Calculations on C8Lu6Nb3 (space group #1) with DFT-r2SCAN yield a density of 9.74 g/cm³, an energy above competing phases of 21 meV/atom, a cohesive energy of 6.86 eV/atom and a states at Fermi level of 0.17 per eV per atom. Calculations on As3GaIn2 (space group #119) with DFT-r2SCAN yield an energy of formation of -0.4 eV per atom.